Simulation summary

Compound & Symmetry & Case & Theory & Volume [Å^3/atom] \\
\hline
cobalt aluminide & Cm, #8 & +2% biaxial strain in the (010) plane & PBEsol & 12 \\
Mg$_{3}$Sb$_{2}$P$_{4}$ & P-43m, #215 & +3.6% biaxial strain in the (001) plane & r2SCAN & 26 \\
Ni$_{3}$Ru$_{3}$WTi & Pmm2, #25 & +1.5% biaxial strain in the (100) plane & PBE & 13 \\
Ni$_{2}$EuTbB$_{8}$ & I4/mmm, #139 & - & PBE+U & 10 \\